{"formula": "amorphous SiO2 with 4.1×10¹⁴ OH/cm²", "case": "reaction MoCl5 → MoCl4* + Cl*, 1.45 nm² cell", "xc": "HSE06-D3(BJ)//r²SCAN+rVV10", "remark": "r2SCAN+rVV10 missed its lab check on barriers; one patch of a glass that a learned potential made; the slab has a lower form", "activation energy from the adsorbed state [eV]": 3.06, "saddle-point energy relative to the isolated reactants [eV]": 1.91}